Calculated properties

* Ti₂GeN (space group R3̄m), Ge-site Ga (Ga_Ge), substituted fraction x = 1/7: TM density of states within about 0.4 eV of the Fermi energy 0.643 states/eV per atom
* ilmenite CoMnO₃, neutral Mn vacancy (V_Mn), 40 atoms per supercell: Hartree-Fock net spin magnetisation per cell 7 μB, maximum local spin moment 3.924 μB